Calculated properties

- HfAuN, (010) film, about 10 Å thick (on the ordered crystal's own axes), with Hg for the outermost Au: optB88-vdW density of states N(E) averaged over approximately EF ± 0.2 eV 0.212 states/eV per atom
- Mn3Co3Si2 (R3m): GGA-PBEsol V/N 10.7 Å^3/atom